Computed values

With LDA, we obtain for CuAgSc2S4 in I-4, No. 82 (periodic 1/1 multilayer) (remark: doubtful: it includes the strain energy of another functional's geometry) an E_f of -1.29 eV per atom.